First-principles data

[RPBE] O vacancy near the interface of SiO₂ on polar 4H-SiC surfaces, 5.2 Å into the amorphous SiO2 from interface 1, the Si face, (0001), of 4H-SiC against SiO2, total charge 0, reaction: Si-Si + H2 → Si-H + H-Si (remark: one path at one site in one model; not checked against measurements): initial-state energy, E_IS, with the lone neutral site and H₂ in the gas phase as the energy zero = 0.38 eV, saddle-point energy relative to the neutral site and H₂ at infinite separation = 2.61 eV, formation energy of the final state from the neutral site and gas-phase H₂ = -0.30 eV
[r²SCAN-D4//ωB97X-D3(BJ)] gaseous SrI, name: strontium monoiodide (remark: not checked against measurements; probably a little low, as the bonds to iodine come out too short): vertical detachment energy of the anion = 1.06 eV